Simulation summary

r2SCAN run on tetragonal AuNb7 in P4/mmm, tetragonal, point defect Sc_Nb (site 3 of 3), 1-in-28 replacement finished: substitutional energy = 0.03 eV